DFT results

We ran BLYP on the point defect V_Sb^{0} (site 2 of 4) in Al2In5Sb7 [Imm2] (28 atoms/cell) and found that its calculated highest occupied to lowest unoccupied eigenvalue gap is 0.000 eV. We ran HSE06 on the point defect Ge_As in As2Cu9S12Sb [I-42m] (1/4 substitution) and found that its DOS near E_F (about ±0.4 eV) is 0.234 states/eV per atom. When Mg3PtGa3Ge2 [P-62m] is calculated with PBEsol, the DOS near E_F (about ±0.4 eV) is 0.216 states/eV per atom. We ran LDA on As2BaHf [R-3m] (remark: doubtful: it includes the strain energy of another functional's geometry) and found that its E_f is -1.07 eV/atom. When the point defect Au_Sc^{0} in AuNi2Sc [P4/mmm] (relative to the pure elements, supercell of 32 atoms) is calculated with r²SCAN+rVV10, the energy of formation is 2.15 eV. When AlGaIn6O8Pt [F-43m] is calculated with HISS+SOC, the bulk modulus is 160 GPa. We ran HSE06 on LiCuIn2S4 [I-4] and found that its calculated largest gap near E_F is 2.009 eV and its calculated highest occupied to lowest unoccupied eigenvalue gap is 2.009 eV. We ran r2SCAN on ScCr2Te4 [C2/m] and found that its DOS near E_F (about ±0.2 eV) is 0.382 states/eV per atom, its spin polarisation near the Fermi level is 99.09 % and its maximum spin magnetic moment on a single atom is 3.587 Bohr magnetons.